Simulation summary

- SnTaO3 [C2]: r2SCAN formation energy from the elements -2.36 eV/atom
- Pd₄Ge [Cmmm, No. 65]: rev-vdW-DF2 (remark: doubtful: it includes the strain energy of another functional's geometry) formation energy from the elements -0.26 eV/atom
- LuSbI₆ [C2, No. 5], free-standing 2D crystal, 1-layer slab: r2SCAN+D3(BJ) formation energy from the elements -1.17 eV/atom
- In₂S₃ [Imm2, No. 44]: PET-MAD-S 1.6+D3(BJ) (machine-learned potential) formation energy from the elements -0.79 eV/atom [lab value: In2S3 (I41/amd): formation enthalpy = -356 kJ/mol]
- Mn₃CrPt₁₂ [Im3̄m, No. 229]: r2SCAN formation energy from the elements -0.47 eV/atom
- CdO [I4/mcm]: rev-vdW-DF2 (remark: doubtful: it includes the strain energy of another functional's geometry) formation energy from the elements -1.06 eV/atom [lab value: CdO (Fm-3m): formation enthalpy = -258.35 kJ/mol (single crystal, 298 K)]
- LiMg₂InSe₄ [Ama2, No. 40]: r2SCAN formation energy from the elements -1.25 eV/atom
- Fe7InN2 [Fm-3m]: SevenNet-l3i5 (machine-learned potential) formation energy from the elements 0.01 eV/atom
- Bi₅SbS₉ [Cm, No. 8]: rev-vdW-DF2 formation energy from the elements -0.45 eV/atom
- CoPdPt₂Se₆ [R3̄, No. 148]: vdW-DF-C09 formation energy from the elements -0.22 eV/atom
- Ta₂NbCo₂Cu [I4/mmm, No. 139]: BEEF-vdW (remark: doubtful: it includes the strain energy of another functional's geometry) formation energy from the elements 0.01 eV/atom
- LaZn₂GaGe [Imm2, No. 44]: LDA (remark: doubtful: it includes the strain energy of another functional's geometry) formation energy from the elements -0.48 eV/atom
- FeAl₆Si₂ [P6̄2m, No. 189]: PBEsol formation energy from the elements -0.14 eV/atom
- Y2Ag2MgGa2 [C2/m]: LDA (remark: doubtful: it includes the strain energy of another functional's geometry) formation energy from the elements -0.44 eV/atom
- SrIrCoSi₂ [I4̄m2, No. 119]: SevenNet-0 (machine-learned potential) formation energy from the elements -0.70 eV/atom
- W₃Ta₂NbPt₆ [C2/m, No. 12]: PBEsol formation energy from the elements -0.45 eV/atom